DFT-r2SCAN run on interstitial molecular O2 in amorphous gallium zinc oxide (Ga:Zn = 1:2), at a site beside a void where it rests at charge 0 as a triplet O2 molecule, with O bonded to Zn at 2.46 Å, and O bonded to Zn at 2.36 Å, Fermi level at the conduction band minimum, against O2 gas (remark: a learned potential made the glass; not checked against measurements, and a related check on crystals missed; without dispersion; one site in one model) finished: ΔEf (charge 0) = 0.31 eV, ΔEf (charge -1) = -0.55 eV, ΔEf (charge -2) = -0.93 eV
DFT-HSE06 run on 4H-SiC in P63mc, P on C's site next to Ti on Si's site, in its lowest form at each charge (remark: not checked against measurements) finished: Ω_rel at q = 0 = 16.6 Å^3, slope of the defect formation energy versus biaxial strain in the (001) plane (tensile positive) for charge state 0 = -562 meV/%, dE_f/dε for uniaxial stress ∥ [100] (ε > 0 in tension, q = 0, min. over orientations) = -228 meV/%, strain sensitivity of the defect formation energy under [100] uniaxial tensile stress, signed maximum over orientations (q = 0) = -211 meV/%
RPBE on r2SCAN geometries run on TaSi2 in P6222, vanadium diffusing by the vacancy mechanism, on Ta's site, paired with a vacancy of Ta, rich limits set by the pure elements or spontaneous vacancies, ignoring other compounds (remark: the same calculation in r2SCAN missed its lab check; an upper bound; diffusion in real samples may be far faster) finished: diffusion activation energy at the equilibrium vacancy concentration under Ta-rich conditions = 8.24 eV, diffusion activation energy at the equilibrium vacancy concentration under Si-rich conditions = 6.91 eV
DFT-HSE06 run on monoclinic ZrO2, nearest-neighbor Ga(Zr)–Ga(Zr) pair, charge -1, spin 1/2, about C1 symmetry, nucleus: Ga with 4 O at 1.91 to 1.94 Å, part of the defect, 2.61 Å from the atom with the most spin (remark: this charge is never the stable one) finished: ⁶⁹Ga quadrupole coupling constant = 32.9 MHz, EFG asymmetry parameter η = 0.34, ∫(ρ↑ − ρ↓) dV over the atom's Voronoi cell = -0.005 electrons, integrated s spin density inside the atomic PAW sphere = -0.003 electrons, PAW-sphere p spin population of the atom = -0.005 electrons
r2SCAN molecular dynamics run on initially bare Al(111), then modified (added Cl: 7.3 per nm²), recoil ejection of AlCl2 from the surface, kick along the outward normal to the group AlCl2 as a whole, which has 2 Al-Cl bonds to the surface and whose Al lies 2.07 Å below the highest atom, 0.83 nm² cell at 0 K, one trajectory after a recoil of 6.847 eV, the departing fragment being the kicked atoms with any ligands that hung on them, less any that have broken away (remark: the fragment may still share charge with the slab where its flight was stopped) finished: height of the departing fragment above its starting position at 14.95 fs = 0.54 angstrom, height of the departing fragment above its starting position at 29.46 fs = 1.02 angstrom, height of the departing fragment above its starting position at 48.85 fs = 1.56 angstrom, height of the departing fragment above its starting position at 71.98 fs = 2.04 angstrom, height of the departing fragment above its starting position at 113.08 fs = 2.53 angstrom
DFT-r2SCAN run on cubic Y2O3, nearest-neighbor N(O)–V(Y) pair, charge -3, C1 symmetry, local vibrational mode: the only one found about its light atoms (remark: its lab check passed, but had no case like this; may lie within the host's longitudinal optical band) finished: harmonic wavenumber ν̃ = 627 cm^-1
DFT-HSE06 run on near-interface Ga_Hf in an a-HfO2/a-In3GaZn2O8 stack, 1.9 Å into the amorphous HfO2 from interface 1, at a site bonded to 8 O (remark: one site in one model; a metastable level; this method missed its lab check) finished: ε(0/-1) − E_VBM, a-In3GaZn2O8 = 0.85 eV, E_CBM(a-In3GaZn2O8) − ε(0/-1) = 1.41 eV, ε(0/-1) − E_VBM, a-HfO2 = 1.29 eV, E_CBM(a-HfO2) − ε(0/-1) = 4.27 eV
DFT-r2SCAN run on amorphous In-Ga mixed oxide with a molar In-to-Ga ratio of 1:2, In atom (bonded to 5 O and 1 H; to 6 O without the defect; 2.32 Å from the defect) at an O vacancy holding one H (charge +1; as H on metal; the missing O was bonded to 2 In and 1 Ga; nearest metals Ga at 1.7 Å, In at 2.1 Å, In at 2.3 Å, Ga at 3.4 Å and Ga at 3.5 Å) (remark: not checked against measurements; a learned potential made the glass; without the cell's charged background, about 0.2 eV higher per unit of positive charge; with the core hole its sign may differ) finished: initial-state contribution to the In 1s binding energy shift from the average over In atoms in the defect-free film = 0.68 eV, initial-state In 1s core-level shift (CLS) from the same atom's binding energy in the pristine structure = 0.86 eV